First-principles data

atomic H adsorbate on the TiSi (210) facet terminated by both Si and Ti, axes b < c < a, the most weakly bound atom of an adsorbed layer of 10.3 H atoms/nm² (10 per cell), with the others left on the surface, most stable site
functional: rev-vdW-DF2
Δr_max of the host atoms (due to all H in the cell): 0.26 Å
total strain energy of the substrate in the simulation cell, arising from all its H atoms: 0.73 eV

TiAl3 in I4/mmm, Be_{Ti}
functional: optB86b-vdW on r2SCAN geometries
remark: not checked against measurements
solution energy of Be relative to bulk Be and bulk Ti: 2.94 eV

monoclinic HfO2 in P21/c, Lu on Hf's site next to Lu on Hf's site, charge -1, spin 1/2, about C1 symmetry, nucleus: Lu with 7 O at 2.15 to 2.32 Å, part of the defect, 2.3 Å from the atom with the most spin
functional: HSE06
remark: this charge is never the stable one
net spin within the atom's Voronoi cell: -0.003 electrons
s-projected spin magnetization within the atom's PAW sphere: -0.001 electrons
spin-up minus spin-down p occupation in the atom's PAW sphere: -0.001 electrons
Nd↑ − Nd↓ in the atom's PAW sphere: -0.007 electrons
f-projected spin magnetization within the atom's PAW sphere: 0.004 electrons

amorphous oxide of In and Zn in the atomic ratio 5:1, H atom (neighbours In at 1.86 Å (which has 4 O), In at 2.17 Å (4 O), In at 2.43 Å (4 O); nearest O at 2.88 and 3.04 Å) at an O vacancy holding one H (charge 0; as H on metal; the missing O was bonded to 3 In; nearest metals In at 2.1 Å, In at 2.1 Å, In at 2.2 Å, In at 3.1 Å and Zn at 3.5 Å)
functional: r2SCAN
remark: not checked against measurements; a learned potential made the glass; the structure isn't a minimum in HSE06; it may ionize in a larger cell; this form is never the stable one in HSE06
¹H a_iso: 41.6 MHz
smallest-magnitude eigenvalue of the ¹H hyperfine matrix: 38.1 MHz
intermediate-magnitude principal value of the ¹H hyperfine tensor: 38.7 MHz
¹H hyperfine interaction along the principal axis of strongest coupling: 48.0 MHz

Si diffusion along the coincidence interface of Ir(111) with Si-terminated 3C-SiC(111), 4:3 lattice match, 30° rotation, strains of 1.9% and 1.9% in SiC
functional: RPBE
remark: the same calculation in r2SCAN missed its lab check; an idealized interface
sum of migration energy along [-101] and any defect formation energy: 2.99 eV
sum of migration energy along [1-21] and any defect formation energy: 2.99 eV
change in diffusion activation energy from bulk to boundary (direction of lowest activation energy): 0.00 eV
activation energy of the triple product sδD_gb minus that of bulk diffusion (easiest direction): -0.62 eV

CH3 adsorbed on Al-terminated RuAl(100) precovered with 1.9 dmbd per nm², 1.61 nm² cell, dmbd: 2,3-dimethylbutadiene
functional: rev-vdW-DF2
minimum adsorbate–surface C–Al distance: 2.01 Å
carbon–hydrogen bond length in the adsorbate: 1.10 Å

amorphous Nb2O5 network, one Kr atom, most stable site in a single supercell, center 2.92 Å from the nearest unperturbed host atom, shortest guest–host distance d(Kr–O) = 3.17 Å
functional: rev-vdW-DF2 on r2SCAN+rVV10 geometries
remark: not checked against measurements; a learned potential made the glass; bonds of the glass change
ΔE_sol (free gas → dissolved state, negative if exothermic): -0.24 eV

fluorine-terminated m-HfO2(-111) with a F surface density of 18.3 nm⁻², reaction Hf* + 4 F* + 2 C2H6(g) → Hf vacancy + HfF2(C2H5)2(g) + 2 HF(g) at a top Hf atom (originally bonded to 6 F; already out on the surface, 6.3 Å from its lattice site), reconstructed surface, 1.31 nm² cell
functional: r2SCAN+rVV10
remark: this method missed its lab check on which materials etch; the surface has many rebuilt forms, and lower ones may exist; the surface is metastable, as it has a lower form
energy of the overall reaction per atom removed: 7.45 eV

amorphous Ga-Zn oxide (Ga:Zn = 5:1), Ga atom (neighbours O at 1.82, 1.83 and 1.84 Å; nearest metal Ga at 2.80 Å; 1.68 Å from the defect) at an O vacancy with one H 2.5 Å away (charge 0; as H on metal; the missing O was bonded to 2 Ga and 1 Zn; the metals nearest to the vacant site are Ga at 1.7 Å, Ga at 1.8 Å, Zn at 2.4 Å, Ga at 2.9 Å and Ga at 3.1 Å)
functional: LAK on r2SCAN geometries
remark: a learned potential made the glass; this form is never the stable one in HSE06
s-projected atomic spin population (PAW sphere): 0.027 electrons
on-site p spin magnetisation within the PAW radius: 0.067 electrons
d component of the site-projected spin magnetisation (PAW sphere): 0.020 electrons

first intermediate in the aqueous cleavage of the Sc-O bond of Sc(OH)2(H2O)-OSi(OH)3 (a cluster model of a silicate of Sc) by HF with H3O⁺, 3 further explicit waters, etchant at 1 mol/L, its parts already together, a path on which the metal first binds the new group; at this point: with the bond whole and a new group other than water on the metal
functional: B3LYP-D4/C-PCM
distance between the central Sc and the leaving O: 1.971 Å
Sc–F bond distance (new bond): 1.925 Å
angle of the new bond relative to the bond to the leaving group: 101 deg

alpha-Al2O3, Au_{Al}, charge -1, spin 1/2, about C1 symmetry, nucleus: O with 3 Al at 1.78 to 1.90 Å and 1 Au at 2.42 Å, 2.42 Å from the atom with the most spin
functional: PBEsol on HSE06 geometries
a_iso(¹⁷O): 4.33 MHz
axial component of the ¹⁷O hyperfine tensor, (A∥ − A_iso)/2: 0.29 MHz
oxygen-17 quadrupole coupling constant (QCC): 2.98 MHz
net spin within the atom's Voronoi cell: -0.006 electrons

polar orthorhombic (Pca21) Hf0.5Zr0.5O2 with Sr on 3.12% of the cation sites and compensating vacancies on 1.56% of the O sites, Zr16Hf15SrO63 SQS supercell, one configuration, matched to the polar phase's (111) plane at +1% biaxial strain, own lowest-energy orientation
functional: PBEsol
remark: not checked against measurements
energy above the polar Pca2_1 film: 0.0 meV per formula unit

reaction Cu(P(CH3)3)(acac)* → Cu(CH3C(O)CHC(CH2)O)(P(CH3)3)* + H* on Al-terminated θ-CuAl2(001) precovered with 16.4 H per nm², 1.83 nm² cell, acac: acetylacetonate
functional: RPBE//rev-vdW-DF2
remark: the surface itself rearranges; the layer rearranges into a higher form than its reference, and a lower one may exist; may include a further rebuilding of the surface; a lower path, on which other bonds change too, may exist; the clean surface was searched harder than the layer
ΔETS relative to the clean surface (gas-phase reference for both): 2.76 eV

β-Si3N4 in P63/m, O on N's site next to a vacancy of N, on the N site with 3 Si neighbours at a mean 1.73 Å and the N site with 3 Si neighbours at a mean 1.74 Å, net spin 1 μB at charge +1 and 0 μB at charge 0
functional: r2SCAN
remark: one charge is never the lowest (negative U)
mass-weighted structural difference ΔQ = (Σ mi ΔR_i²)^½ between charge states +1 and 0: 1.70 amu^½ Å
maximum ionic displacement between the +1 and 0 charge states: 0.18 Å

amorphous In-Ga-Zn oxide (In:Ga:Zn = 4:2:3), Zn atom (bonded to 4 O; 3.10 Å from the defect) at an O vacancy with one H 3.7 Å away (charge -1; as H on metal; the missing O was bonded to 1 In, 1 Ga and 2 Zn; the metals nearest to the vacant site are Zn at 1.6 Å, In at 2.0 Å, In at 2.2 Å, Zn at 2.3 Å and Ga at 3.0 Å)
functional: r2SCAN
remark: such values missed their lab check; a learned potential made the glass; it may ionize in a larger cell; metals trap two of the electrons, and in HSE06 such forms are almost never as stable as charge +1
nuclear quadrupole coupling constant C_Q of ⁶⁷Zn: 15.5 MHz
asymmetry parameter η of the electric field gradient tensor: 0.07

amorphous oxide of Ga and Zn in the atomic ratio 1:1, Zn atom (bonded to 4 O at 1.93 to 2.03 Å), non-defective cell, melt-quench realization 6
functional: r2SCAN
remark: such values missed their lab check; a learned potential made the glass
nuclear quadrupole coupling constant C_Q of ⁶⁷Zn: 25.3 MHz
asymmetry parameter η of the electric field gradient tensor: 0.83